formula	method	remark	result
cubic hafnium oxide (111)/hexagonal aluminum nitride (0001)A interface	r²SCAN+rVV10	-	interface separation energy 3.17 J/m²; shortest distance across the interface 1.70 Å; dipole potential step across the interface -1.35 eV
rhombohedral antimony(0001)/L12 ScRh3(100) interface, fit 3	r²SCAN+rVV10	-	interface separation energy 2.89 J/m²; shortest distance across the interface 2.49 Å; ΔΦ (Sb relative to ScRh3) -0.372 eV
Cu3Au-type PaIr3(100)/fcc copper(100) interface	r²SCAN+rVV10	-	interface separation energy 4.00 J/m²; shortest distance across the interface 2.52 Å; ΔΦ (PaIr3 relative to Cu) 0.200 eV
P4/mmm MnAl(201) on Cmce BaSiN2(010)	r²SCAN+rVV10	this method failed a lab check: work of separation	interface separation energy 1.15 J/m²
fcc platinum(110)/monoclinic indium germanate (110) interface	r²SCAN+rVV10	this method failed a lab check: work of separation	interface separation energy 1.64 J/m²
tetragonal magnesium fluoride (101)/orthorhombic As2SO6(001) interface	r²SCAN+rVV10	-	interface separation energy 0.501 J/m²; shortest distance across the interface 2.15 Å; dipole potential step across the interface 0.416 eV
hexagonal tungsten mononitride (0001)/body-centered tetragonal indium(101) interface	r²SCAN+rVV10	-	interface separation energy 3.22 J/m²; shortest distance across the interface 2.71 Å; ΔΦ (WN relative to In) 1.27 eV
cubic cadmium telluride (100)/rhombohedral copper aluminum oxide (11-20) interface, fit 2	r²SCAN+rVV10	-	interface separation energy 0.691 J/m²; shortest distance across the interface 2.25 Å; dipole potential step across the interface 0.0344 eV
marcasite-type copper diselenide (101)/cubic ScPd3(100) interface	r²SCAN+rVV10	-	interface separation energy 2.53 J/m²; shortest distance across the interface 2.42 Å; ΔΦ (CuSe2 relative to ScPd3) 1.13 eV
cubic cesium hexachlorostannate (110)/hexagonal sodium peroxide (10-10) interface	r²SCAN+rVV10	-	interface separation energy 0.605 J/m²; shortest distance across the interface 2.51 Å; dipole potential step across the interface 1.78 eV
orthorhombic antimony selenide (100)/rhombohedral alumina(0001) interface	r²SCAN+rVV10	-	interface separation energy 0.381 J/m²; shortest distance across the interface 2.55 Å; dipole potential step across the interface -0.740 eV
anti-bixbyite magnesium phosphide (110)/cubic magnesium aluminate (110) interface	r²SCAN+rVV10	-	interface separation energy 1.58 J/m²; shortest distance across the interface 1.91 Å; dipole potential step across the interface 0.563 eV